CuBO2 (I-42d); r2SCAN; harmonic ρc_v(298 K) from r2SCAN 3.25 MJ/(m³·K)
B1 TbSb; HSE06 (remark: 4f levels left out); calculated band-gap energy 0.00 eV